In experiments on GeSb4Te7 (amorphous), the optical gap is 0.5 eV (film, optical transmission). According to mTASK, hexagonal GeSb4Te7 (No. 164) has a calculated widest gap near the Fermi level of 0.444 eV and a calculated gap between filled and empty levels of 0.444 eV.
At the GW (G₀W₀@PBEsol) level, the V_O^0 defect (site 1 of 3) in HfSi2O6 (No. 15) (supercell size: 36 atoms) shows a calculated widest gap near the Fermi level of 5.699 eV and a calculated gap between filled and empty levels of 5.699 eV.
According to HSE06, TiIn7As5Sb3 (No. 8) (middle dopant pair) has a calculated widest gap near the Fermi level of 0.596 eV, a calculated gap between filled and empty levels of 0.596 eV, a net spin moment of the cell of 2 μB and a largest spin moment on one atom of 0.912 μB.
According to HSE06, the O_i^0 defect in In7AlN8 (No. 156) (supercell size: 48 atoms) has a calculated widest gap near the Fermi level of 1.014 eV and a calculated gap between filled and empty levels of 1.014 eV.
At the r²SCAN+D3(BJ) level, the Al_As^0 defect (site 2 of 6) in InGaAl4As6 (No. 156) (supercell size: 48 atoms) (remark: doubtful) shows a calculated widest gap near the Fermi level of 0.376 eV.
According to HSE06, the Br_i^0 defect in Fr2LaAgBr6 (No. 225) (supercell size: 40 atoms) has a calculated widest gap near the Fermi level of 3.935 eV, a net spin moment of the cell of 1 μB and a largest spin moment on one atom of 0.541 μB.
According to r²SCAN, the Te_S defect in K2Na2SSe (No. 99) (1-in-4 replacement) has a calculated widest gap near the Fermi level of 2.722 eV and a calculated gap between filled and empty levels of 2.722 eV.
At the HSE06 level, the Al_As^0 defect in Al4PAs2Sb (No. 38) (supercell size: 32 atoms) shows a calculated widest gap near the Fermi level of 0.251 eV and a calculated gap between filled and empty levels of 0.251 eV.
At the DD-RSH-CAM level, the Ag_Ca defect in CaCdC2O6 (No. 148) (1-in-4 replacement) (remark: doubtful) shows a calculated widest gap near the Fermi level of 4.378 eV and a calculated gap between filled and empty levels of 4.378 eV.
At the evGW0@r²SCAN level, the O_i^0 defect in Ba2HgPSb (No. 2) (supercell size: 30 atoms) shows a calculated widest gap near the Fermi level of 0.732 eV and a calculated gap between filled and empty levels of 0.732 eV.
At the HSE06 level, Zn10S2TeSe7 (No. 5) (middle dopant pair) shows a calculated widest gap near the Fermi level of 2.357 eV and a calculated gap between filled and empty levels of 2.357 eV.
At the mBEEF level, Tl substituting for Cd in BeCd4Te5 (I-4) (1 in 12) (remark: doubtful: the moment doesn't fit the electron count, so bands are partly filled on this k-mesh) shows a calculated widest gap near the Fermi level of 0.694 eV and a calculated gap between filled and empty levels of 0.000 eV.